Q: What does HSE06 ΔSCF on r2SCAN geometries give for a Hg substitutional on Ga in InGaZnO4 [No. 10] (Ga and Zn ordered in rows, charge -1, atom: Ga with 5 O at 1.88 to 1.97 Å, 3.2 Å from the defect) (remark: such values missed their lab check, which had only other elements)?
A: The Ga 2p core-electron binding energy shift (ΔCEBE) relative to the pristine lattice is -0.65 eV.